compound	space group	system	theory	remark	result
Sb3Sc10Te3	P-62m, #189	substitutional I on the Te site (I_Te), 1 of 6 replaced	DFT (PBEsol)	-	density of states within about 0.4 eV of the Fermi level 0.799 states/eV per atom
N5Ta4V	P-6m2, #187	neutral vanadium on the Ta site (site 2 of 2), 40 atoms/cell	HSE06 hybrid DFT	-	density of states within about 0.4 eV of the Fermi level 0.043 states/eV per atom
C2GaZr4	Cmcm, #63	neutral Zr vacancy defect (Vac_Zr) (4-fold site), 42 atoms/cell	DFT-LDA	-	density of states within about 0.4 eV of the Fermi level 0.545 states/eV per atom
Mg3Ni2In2	R-3m	-	optPBE-vdW	-	density of states within about 0.4 eV of the Fermi level 0.383 states/eV per atom
TiV3	Fm-3m, #225	neutral Ti vacancy defect (Va_Ti), 32 atoms/cell	DFT-LDA	-	density of states within about 0.4 eV of the Fermi level 1.683 states/eV per atom
Ge4IrRh3Y2	C222, #21	-	DFT (PBEsol)	-	density of states within about 0.4 eV of the Fermi level 0.455 states/eV per atom
AgCu3V6	Amm2, #38	-	r2SCAN meta-GGA	-	density of states within about 0.4 eV of the Fermi level 0.754 states/eV per atom; energy of mixing from V3Cu2 and V3Ag2 in the I4/mmm structure 29.66 meV/atom
Pt5SiBi	P4/mmm	neutral Pt vacancy (11-fold site), 28-atom cell	r2SCAN meta-GGA	-	density of states within about 0.4 eV of the Fermi level 0.398 states/eV per atom
Co3V	Pm-3m, #221	substitutional Zr on the vanadium site (Zr_V), 1 of 8 replaced	DFT (PBEsol)	-	density of states within about 0.4 eV of the Fermi level 1.084 states/eV per atom
NbTe5	Cmcm	Ta substituting for Nb, 1 in 6	r2SCAN+D3(BJ)	doubtful: the cells may differ in a second way, such as a distortion that only some of them made, so their differences needn't come from the stated change	density of states within about 0.4 eV of the Fermi level 0.395 states/eV per atom
HfV4Zr	F-43m, #216	neutral Hf on the vanadium site (Hf_V), 24 atoms/cell	r2SCAN meta-GGA	-	density of states within about 0.4 eV of the Fermi level 1.756 states/eV per atom
N4NbTi3	Pm-3m, #221	-	optB86b-vdW	-	density of states within about 0.4 eV of the Fermi level 0.454 states/eV per atom